Computed values

Crystal & Case & Theory & B-Cl bond length (avg.) [Å] & Si-Cl bond length (avg.) [Å] & B-N bond length (avg.) [Å] & Si-C bond length (avg.) [Å] & Si-N bond length (avg.) [Å] & Shortest intermolecular Cl···H distance [Å] \\
\hline
solid C4H14B2Cl6N2Si2 (SMILES C[Si](C)(Cl)[NH+]1[B-](Cl)(Cl)[NH+]([Si](C)(C)Cl)[B-]1(Cl)Cl) & molecular crystal, space group Pbca, 4 formula units per primitive cell & rev-vdW-DF2 & 1.835 & 2.099 & 1.598 & 1.854 & 1.822 & 2.43 \\